Compound & Case & Method & Remark & 298 K enthalpy referenced to the isolated reactants [kJ/mol] \\
\hline
intermediate of the gas-phase reaction MoOF4 + HOSiH2OSiH2OH → MoO(OSiH2OSiH2OH)F3 + HF & singlet, whose only reacting bonds are the old H-O and the new H-F, off the path; path: proton relay through the neighboring OH; second reactant: a molecular model of a pair of neighbouring silanols; surface modeled: silica & PW6B95-D3(BJ)//ωB97X-D3(BJ) & not checked against measurements & -86.8 \\